DFT results

r2SCAN+rVV10 run on α-cristobalite SiO2(101) with 4.9 single silanols per nm², band of the scissor of CH2 bonded to two C (mixed with the bend of CH bonded to two C and Ir; C-C stretch of CH bonded to two C and Ir; 5 modes per cell) at the reacting site after the step O-H* + Ir(EtCp)(cod) → O-Ir(cod)* + EtCpH (cod = 1,5-cyclooctadiene), 1.6 nm² cell (remark: not checked against measurements; the product may have lower forms) finished: IR band intensity per simulation cell (electric field along the surface normal) = 6.2 km/mol
rev-vdW-DF2 run on hydroxylated monoclinic HfO2(-111) with terminal and bridging OH densities of 2.3 and 2.3 nm⁻² respectively, band of the bend of OH bonded to two Hf (the 4th highest in wavenumber of 4 such; one mode per cell) at the reacting site after the step O-H* + Si(nPr)Cl3 → O-Si(nPr)Cl2* + HCl, 1.3 nm² supercell (remark: not checked against measurements; the product may have lower forms) finished: IR band intensity per simulation cell (electric field along the surface normal) = 0.2 km/mol
r2SCAN+rVV10 run on bare rhodium (111) substrate, band of the antisymmetric C-H stretch of CH3 bonded to Al (2 modes per cell) at the reacting site before the step Cl* + AlMe2* → AlMe2Cl (earlier: AlMe2Cl monomer dissociates at its bond to Cl), 1.0 nm² supercell (remark: not checked against measurements) finished: IR band intensity per simulation cell (electric field along the surface normal) = 0.2 km/mol
r2SCAN+rVV10 run on (0001) face of beta-Si3N4 carrying 6.0 NH2 sites and 6.0 NH sites per nm², band of the antisymmetric C-H stretch of CH3 bonded to C (12 modes per cell) at the reacting site after the step N-H* + Mo(NtBu)2(NMe2)2 → N-Mo(NtBu)2(NMe2)* + HNMe2, 1.5 nm² supercell (remark: not checked against measurements; the product may have lower forms) finished: IR band intensity per simulation cell (electric field along the surface normal) = 55 km/mol